r2SCAN+rVV10 predicts that the reaction As-As + HCl → As-Cl + H-As of one molecule with one As-As bond in amorphous As2Se3 (at one 2.53 Å bond picked for a low product, with the attacked As bonded to 2 Se and 1 As, and the leaving As to 1 Se and 2 As at angles of 85° and 95° to the bond, in the product) (remark: a learned potential made the glass) has an attacked-As Bader charge of 0.78 e, a net atomic charge of the leaving As from Bader analysis of 0.44 e, a net atomic charge of the molecule's Cl from Bader analysis of -0.50 e and an atoms-in-molecules (AIM) net charge of the transferred hydrogen of -0.21 e.